Computed values

trigonal Ga₂Al₂N₃P in P3m1, at 5 GPa by DFT (LDA) → average volume per atom 12.2 Å3/atom